First-principles data

formula & case & functional & remark & ¹⁷O C_Q [MHz] \\
\hline
amorphous form of InGaZnO₄ & O atom (bonded to 1 In, 2 Ga and 1 Zn; 2.94 Å from the defect) at an O vacancy holding two H (charge +2; as one H on metal and a hydroxyl; the missing O was bonded to 3 In and 1 Ga; nearest metals In at 2.1 Å, In at 2.2 Å, Ga at 2.3 Å, In at 2.4 Å and Ga at 3.4 Å) & HSE06 on r2SCAN geometries & such values missed their lab check; a learned potential made the glass; the sign means little, as η is near 1 & -1.21 \\